Computed values

When the reaction Ru(dmbd)(CO)3* → Ru(dmbd)(CO)2* + CO* on Ru(0001) precovered with 7.5 CO per nm² (1.59 nm² cell, dmbd: 2,3-dimethylbutadiene) is calculated with harmonic transition-state theory on RPBE//rev-vdW-DF2 (remark: may be too fast, as any rise to the separated fragments isn't counted), the common logarithm of the reaction probability per surface collision from the gas phase at 300 °C, layer blocking not included is -15.4.

When the reaction CH3CH2OH* → CH2CH2OH* + H* on Ir(111) precovered with 7.8 Cl per nm² (1.03 nm² cell) is calculated with harmonic transition-state theory on RPBE//rev-vdW-DF2 (remark: the barrier may be too high, as the path starts above the reactants' lowest state; the search may have missed a lower arrangement of the layer), the common logarithm of the reaction probability per surface collision from the gas phase at 300 °C, layer blocking not included is -25.8.

We ran harmonic transition-state theory on rev-vdW-DF2 on the reaction CH3OH* → CH2OH* + H* on Mo(110) precovered with 2.3 acac per nm² (1.75 nm² cell, acac: acetylacetonate) (remark: this method missed its lab check on clean surfaces' barriers; the layer has a lower arrangement that the search missed; the barrier may be too high, as the path starts above the reactants' lowest state; any barrier to entering the layer is left out) and found that its common logarithm of the reaction probability per surface collision from the gas phase at 300 °C, layer blocking not included is -5.6.

When the reaction Ti(C6H6)2* → Ti(cyclo[CCHCHCHCHCH])(C6H6)* + H* on Si-terminated C54-TiSi2(111) precovered with 1.7 C6H6 per nm² (1.82 nm² cell) is calculated with harmonic transition-state theory on rev-vdW-DF2 (remark: this method missed its lab check on clean surfaces' barriers; the barrier may be too low, as DFT didn't follow the whole path; any barrier to entering the layer is left out; may be too fast, as any rise to the separated fragments isn't counted), the common logarithm of the reaction probability per surface collision from the gas phase at 300 °C, layer blocking not included is -0.1.

When the reaction Rh(acac)3* → Rh(CH3C(O)CHC(CH2)O)(acac)2* + H* on Rh(211) precovered with 11.2 B per nm² (1.78 nm² cell, acac: acetylacetonate) is calculated with harmonic transition-state theory on optB88-vdW//rev-vdW-DF2 (remark: the same calculation in rev-vdW-DF2 missed its lab check on clean surfaces' barriers; may be too fast, as any rise to the separated fragments isn't counted), the log10 of the reaction probability per incident gas molecule at 300 °C is 0.0.